{"formula": "IrPdO₄", "sg": "#65", "case": "under biaxial strain of +2.25% in the (001) plane, other dimensions fixed", "xc": "M06-SX", "max. atomic spin moment ms [μ_B]": 0.763}